First-principles data

r2SCAN+rVV10 shifted to the HSE06 gap predicts that C3H10Br3NSn [#4] has a photon energy at which the direct absorption coefficient reaches 1 μm⁻¹ of 3.24 eV, a calculated offset of the absorption onset above the band gap of 0.02 eV, a photon energy at which the direct absorption coefficient reaches 10 μm⁻¹ of 3.54 eV, an α at 589 nm (direct transitions only) of 0.00 per μm and a photovoltaic efficiency limit of a 0.5 μm film from direct optical transitions of 2.6 %.